L12 Ni₃Fe [Pm-3m] | DFT-PBE (remark: doubtful: it includes the strain energy of another functional's geometry) | total energy with respect to the P2/m structure: -55.61 meV per atom
intermetallic CoNi [Pm-3m] | PET-OMat-S (machine-learned potential) | total energy with respect to the P2/m structure: 152.7 meV per atom
lithium manganese cobalt oxide Li₄MnCo₃O₈ [R-3m] | DFT-r2SCAN (remark: doubtful: it includes the strain energy of another functional's geometry) | total energy with respect to the P2/m structure: 34.03 meV per atom
intermetallic CoCu [R-3m] | DFT (LDA) (remark: doubtful: it includes the strain energy of another functional's geometry) | total energy with respect to the P2/m structure: 5.74 meV per atom
intermetallic NbMo [R-3m] | PET-OMat-S (machine-learned potential) | total energy with respect to the P2/m structure: 320.9 meV per atom
intermetallic RuRh [Pm-3m] | DFT-r2SCAN (remark: doubtful: it includes the strain energy of another functional's geometry) | total energy with respect to the P2/m structure: 483.9 meV per atom